DFT results

formula  theory  remark  standard deviation over samples of the +1/-1 transition level, between each charge's most stable site [eV]
H interstitial in amorphous In-Ga-Sn-Zn-O with atomic ratio In:Ga:Sn:Zn = 2:1:1:2  HISS  a learned potential made the glass; not checked against measurements; some of its traps are shallow in r2SCAN, and may ionise in a larger cell  0.23